Simulation summary

- orthorhombic CsNa2H3 [Immm, No. 71], Pb_Na, 1/18 substitution: HSE06 hybrid DFT substitution energy 2.30 eV
- stannite Cu2CdSnS4 [I-42m]: AM05 calculated largest spacing between adjacent energy levels near the Fermi level 0.463 eV, calculated gap between the highest occupied and lowest unoccupied levels 0.032 eV; vs observed: band gap = 1.38 eV (tetragonal)
- TaW3S2Se6 [Pm]: rev-vdW-DF2 average DOS within approximately ±0.4 eV of the Fermi level 0.284 states/eV per atom
- cubic CaYIr(110) slab [F-43m, No. 216], 21.4 Å thick film: r2SCAN meta-GGA electron work function 3.00 eV
- ScTiPd6 [P4/mmm]: HSE06 hybrid DFT (remark: doubtful) average DOS within approximately ±0.4 eV of the Fermi level 0.288 states/eV per atom
- 2H-NbSe2 [P63/mmc], I substituting for Se, 1 in 16: rev-vdW-DF2 substitution energy -0.21 eV
- orthorhombic Ta3Nb5N6 [Amm2, No. 38]: vdW-DF-cx (remark: doubtful: it includes the strain energy of another functional's geometry) E_mix (ref. Nb4N3 and Ta4N3, both I4/mmm) -0.247 meV atom⁻¹
- monoclinic InVO4 [C2/m]: HISS calculated largest spacing between adjacent energy levels near the Fermi level 5.535 eV, calculated gap between the highest occupied and lowest unoccupied levels 5.535 eV
- Pt2Ni5Al7 [P2/m]: SevenNet-l3i5 (machine-learned potential) cell volume per atom 12.9 Å³/atom
- Sr2Cu4GeP3 [P-4m2], neutral Ge interstitial, 40-atom cell: DFT (PBEsol) average DOS within approximately ±0.4 eV of the Fermi level 0.285 states/eV per atom
- MgCu5 [R32], (10-10) surface, 3.9 Å film: MACE-MPA-0 (machine-learned potential) specific surface energy 1.27 J m-2
- trigonal In5GaP4Sb2 [P3m1, No. 156], neutral Sb_In (site 3 of 5), 36-atom host supercell, chemical potentials taken from the elemental phases: DFT (PBEsol) E_f 1.39 eV
- orthorhombic TiPt4(001) slab [Imma, No. 74], 14.0 Å thick film: DFT (PBEsol) specific surface energy 2.15 J m-2
- monoclinic Hf4Pt2NiPdGe4 [Cm, No. 8]: PET-OMat-S (machine-learned potential) bulk modulus 140 GPa
- orthorhombic Hf2TaMoSi2(100) slab [Pmn21, No. 31], 5.3 Å thick film: DFT (PBEsol) electron work function 3.97 eV
- EuAgP [P63/mmc], Sb substituting for P, 1 in 8: r2SCAN meta-GGA substitution energy 0.44 eV